Calculated properties

DFT-r2SCAN gives Cd$_5$Mg$_2$S$_7$ in R3m (remark: without LO-TO splitting) a highest phonon wavenumber at q = 0 (without LO–TO splitting) of 391 cm-1. PET-OMAD-S (machine-learned potential) predicts that TaRhNi2 in P4/mmm (remark: without LO-TO splitting) has a highest phonon wavenumber at q = 0 (without LO–TO splitting) of 241 cm-1. rVV10 gives HfWS2Te2 in P3m1 (remark: without LO-TO splitting) a highest phonon wavenumber at q = 0 (without LO–TO splitting) of 346 cm-1. r2SCAN+D3(BJ) predicts that SbN$_2$F$_5$ in Immm (remark: without LO-TO splitting) has a highest phonon wavenumber at q = 0 (without LO–TO splitting) of 2421 cm-1. DFT-PBEsol predicts that GaAl4PSb4 in R3m (remark: without LO-TO splitting) has a highest phonon wavenumber at q = 0 (without LO–TO splitting) of 414 cm-1. DFT (LDA) predicts that NiSn2 in Fm-3m (remark: without LO-TO splitting) has a highest phonon wavenumber at q = 0 (without LO–TO splitting) of 170 cm-1. DFT-PBEsol gives NbFeF$_6$ in Fm$\bar{3}$m (+1% biaxial strain in the (001) plane) (remark: without LO-TO splitting) a highest phonon wavenumber at q = 0 (without LO–TO splitting) of 544 cm-1. DFT-r2SCAN gives HgAg$_2$GeTe$_4$ in I$\bar{4}$2m (+1.5% biaxial strain in the (100) plane) (remark: without LO-TO splitting) a highest phonon wavenumber at q = 0 (without LO–TO splitting) of 217 cm-1. DFT-HSE06 gives IrMo$_3$ in Pm$\bar{3}$n (remark: without LO-TO splitting) a highest phonon wavenumber at q = 0 (without LO–TO splitting) of 213 cm-1. DFT-HSE06 predicts that Co$_3$Ni$_2$Ag in P4/mmm (remark: without LO-TO splitting) has a highest phonon wavenumber at q = 0 (without LO–TO splitting) of 276 cm-1. DFT-PBEsol predicts that Zn$_4$NiPtLa$_2$ in Amm2 (remark: without LO-TO splitting) has a highest phonon wavenumber at q = 0 (without LO–TO splitting) of 188 cm-1. DFT-HSE06 predicts that CdB$_2$PbO$_6$ in R$\bar{3}$ (remark: without LO-TO splitting) has a highest phonon wavenumber at q = 0 (without LO–TO splitting) of 1243 cm-1. DFT-PBEsol gives SnInSb in P3m1 (remark: without LO-TO splitting) a highest phonon wavenumber at q = 0 (without LO–TO splitting) of 122 cm-1. DFT-HSE06 predicts that Co2AlSi2 in P-3m1 (remark: without LO-TO splitting) has a highest phonon wavenumber at q = 0 (without LO–TO splitting) of 440 cm-1. DFT-r2SCAN gives Mn2B in I4/mcm (+2% biaxial strain in the (100) plane, other dimensions held) (remark: without LO-TO splitting) a highest phonon wavenumber at q = 0 (without LO–TO splitting) of 602 cm-1. PET-MAD-S 1.6 (machine-learned potential) predicts that SnCu$_3$ in P6$_3$/mmc (-1.5% biaxial strain in the (11-20) plane) (remark: without LO-TO splitting) has a highest phonon wavenumber at q = 0 (without LO–TO splitting) of 231 cm-1. DFT-r2SCAN gives Zr3O in R-3c (remark: without LO-TO splitting) a highest phonon wavenumber at q = 0 (without LO–TO splitting) of 438 cm-1. DFT-PBEsol gives GaHgS$_2$ in I4/mcm (remark: without LO-TO splitting) a highest phonon wavenumber at q = 0 (without LO–TO splitting) of 339 cm-1. DFT-PBEsol gives Ca2SeF2 in I4/mmm (remark: without LO-TO splitting) a highest phonon wavenumber at q = 0 (without LO–TO splitting) of 361 cm-1. PET-MAD-S 1.6+D3(BJ) (machine-learned potential) predicts that BiSAt in P2$_1$/m (+1.5% uniaxial strain along [100]) (remark: without LO-TO splitting) has a highest phonon wavenumber at q = 0 (without LO–TO splitting) of 250 cm-1. DFT-r2SCAN gives Al$_2$BAs$_3$ in P3m1 (at 3 GPa) (remark: without LO-TO splitting) a highest phonon wavenumber at q = 0 (without LO–TO splitting) of 652 cm-1. DFT-PBEsol gives Al$_2$TaW$_5$ in P$\bar{4}$m2 (remark: without LO-TO splitting) a highest phonon wavenumber at q = 0 (without LO–TO splitting) of 346 cm-1. DFT-PBEsol gives GaSbNAs in Pmn2$_1$ (remark: without LO-TO splitting) a highest phonon wavenumber at q = 0 (without LO–TO splitting) of 515 cm-1. rVV10 gives Na$_2$HOCl in P4mm (remark: without LO-TO splitting) a highest phonon wavenumber at q = 0 (without LO–TO splitting) of 3618 cm-1. DFT-r2SCAN gives Au2Ag3 in R-3m (remark: without LO-TO splitting) a highest phonon wavenumber at q = 0 (without LO–TO splitting) of 155 cm-1. DFT-r2SCAN gives Sn$_2$La$_4$Ca$_2$AsN in I4/mmm (remark: without LO-TO splitting) a highest phonon wavenumber at q = 0 (without LO–TO splitting) of 362 cm-1. SOGGA predicts that PdPtBr6 in R-3 (remark: doubtful: a missing or small moment may come from starting with too little spin, or none; without LO-TO splitting) has a highest phonon wavenumber at q = 0 (without LO–TO splitting) of 213 cm-1. DFT-r2SCAN predicts that SrCdWMoO8 in I-4 (remark: without LO-TO splitting) has a highest phonon wavenumber at q = 0 (without LO–TO splitting) of 913 cm-1. PET-OMAD-S (machine-learned potential) gives Zr$_2$C in R$\bar{3}$m (remark: without LO-TO splitting) a highest phonon wavenumber at q = 0 (without LO–TO splitting) of 582 cm-1. DFT-HSE06 gives PbSn$_3$Rh$_2$ in Fmm2 (remark: without LO-TO splitting) a highest phonon wavenumber at q = 0 (without LO–TO splitting) of 222 cm-1. r2SCAN+D3(BJ) predicts that ordered In$_{0.25}$Ga$_{0.75}$Se$_{0.875}$S$_{0.125}$ in P3m1 (+0.5% biaxial strain in the (0001) plane) (remark: without LO-TO splitting) has a highest phonon wavenumber at q = 0 (without LO–TO splitting) of 316 cm-1. DFT-r2SCAN predicts that ordered In$_{0.4}$Ga$_{0.4}$Al$_{0.2}$Sb in Imm2 (remark: without LO-TO splitting) has a highest phonon wavenumber at q = 0 (without LO–TO splitting) of 313 cm-1.